Calculated properties

Compound  Case  Theory  Remark  Quadrupole coupling C_Q of ¹⁷O [MHz]
underdense amorphous InGaZnO₄ of density 4.75 g/cm³  O atom (bonded to 1 In and 3 Zn at 1.90 to 2.27 Å), quenched, defect-free, sample ID 5  r²SCAN with semicore states  such values missed their lab check; a learned potential made the glass  -1.26